According to PBEsol ΔSCF on r2SCAN+rVV10 geometries, a C atom (in C5H7O2, which has no bond to the surface; bonded to 3 H and C; one of 2 alike) of reacted acetylacetone (enol) (split into C5H7O2 (with no bond to the surface) and H (on N)) on Si3N4(10-10) (β phase, NH2: 4.5 nm⁻², NH: 4.5 nm⁻²) (coverage 0.76 per nm²) (remark: not checked against measurements; other products may be lower) has a core-level C 1s binding-energy shift (relative to C bonded to 3 H and C in gaseous Hacac, a mean over 2 such atoms) of -1.83 eV.